Compound  Space group  Case  lab value  Method  Remark  Result
Ca2LaYGa4Si3Ge  Cm  -  -  MACE-MPA-0 (machine-learned potential)  -  volume 22 Å3/atom
Pt3Sn2SeS9  Cm  -  -  rev-vdW-DF2  doubtful  average electron effective mass 0.84 m0
Ga2Pd2Ba3  #71  -  -  r2SCAN  -  volume 30 Å3/atom
Zn2CuPt9  #123  neutral antisite Cu on the Pt sublattice (Cu(Pt)) (site 1 of 4), 48-atom cell  -  PBEsol  -  average DOS within approximately ±0.4 eV of the Fermi level 0.769 states/eV per atom
GaIrRuCr (110)  #216  8.4 Å film  -  PBEsol+DMFT  not the ground state  max. long-lived d moment (PM state) 2.983 Bohr magnetons; max. d-shell μ_inst 3.336 Bohr magnetons
Al2Sc3YN6  #10  neutral Sc-site vacancy (V(Sc)) (site 2 of 2), 24-atom cell  -  r2SCAN  -  average outward breathing displacement of the defect's nearest neighbours 0.195 Å; largest displacement of a host atom 0.226 Å
gray As  R-3m  sheet, 4 layers  -  r2SCAN+D3(BJ)  -  cleaving energy 0.5 J/m²
Bi2GaZr3Ta3  #189  -  -  LDA  doubtful: the cell's symmetry or starting geometry may have kept it from a lower structure  average DOS within approximately ±0.4 eV of the Fermi level 0.914 states/eV per atom
NiPtCo3Fe5 (110)  #99  7.7 Å film  -  HSE06  -  theoretical electronic band gap 0.0 eV
ordered Ca3Sn0.25Si0.75O  #6  -  -  MACE-MPA-0 (machine-learned potential)  doubtful: the cell and its end members may not have kept one structure  enthalpy of mixing ΔH_mix from the Pnma end members Ca3SiO and Ca3SnO 2.070 meV/atom
MoSiGe  #153  -  -  RPA@r2SCAN  -  enthalpy of mixing ΔH_mix from the P6222 end members MoSi2 and MoGe2 18.92 meV/atom
B2 CoAl  Pm-3m  Au substituting for Al, 1 in 16  -  MS-PBEl  -  average DOS within approximately ±0.4 eV of the Fermi level 0.396 states/eV per atom
Ca3Sn5  Cmcm  -  -  PBEsol  -  average DOS within approximately ±0.4 eV of the Fermi level 0.399 states/eV per atom; isotropic shear modulus μ (Hill approximation) 20.37 GPa; polycrystalline Young's modulus (Hill) 52.37 GPa; max. Γ phonon freq. (computed cell) 192.8 cm⁻¹; Voigt-Reuss-Hill Poisson ratio ν_VRH 0.285; vL (polycrystal) 3.525 km s⁻¹
Ir2NiO6  P42/mnm  (001) surface, 18.5 Å film  -  LDA  -  average DOS within approximately ±0.2 eV of the Fermi level 0.717 states/eV per atom; spin polarisation near the Fermi level 0.33 %; largest atomic spin magnetic moment 1.100 Bohr magnetons
Al6Cu2NiPt  #156  In at the Al position (In(Al)) (site 6 of 6), 1 in 24  -  PET-MAD-S 1.6 (machine-learned potential)  -  substitution energy E_sub 0.7 eV
ZnRh3Sr2  #166  neutral Zn-site vacancy (V(Zn)), 24-atom cell  -  r2SCAN  -  average DOS within approximately ±0.4 eV of the Fermi level 0.948 states/eV per atom
Ga2TiZr2 (101)  #127  9.9 Å film  -  r2SCAN  -  average DOS within approximately ±0.2 eV of the Fermi level 0.635 states/eV per atom; spin polarisation near the Fermi level -0.78 %; largest atomic spin magnetic moment 1.371 Bohr magnetons
PtPdRb2O4  #38  -  -  PBEsol  -  ΔEf -0.9 eV per atom
ordered Mg0.4Cd0.6S0.6Se0.4  #44  N at the S position (N(S)) (site 2 of 3), 1 in 9  -  PBEsol  -  theoretical widest gap in the density of states around EF 1.374 eV; theoretical E_gap (HOMO-LUMO) 0.000 eV
rocksalt silver(I) bromide (001)  #225  14.2 Å film  AgBr (Fm-3m): electron affinity = 3.5 eV  r2SCAN  -  conduction band minimum below the vacuum level 4.2 eV
NiMg6O8  #225  -  -  r2SCAN  -  ΔEf -2.6 eV per atom
chalcopyrite copper indium sulfide  #122  As at the Cu position (As(Cu)), 1 in 8  -  PET-OMAD-S+D3(BJ) (machine-learned potential)  -  substitution energy E_sub 2.3 eV
CdSr2TeO6  #12  -  -  PBEsol  -  lowest zone-center optical phonon frequency (negative if imaginary) 71.97 cm⁻¹
ordered Sc2S0.5Te2.5 (100)  #12  8.4 Å film  -  HSE03  doubtful: it includes the strain energy of another functional's geometry  surface energy σ 0.2 J/m²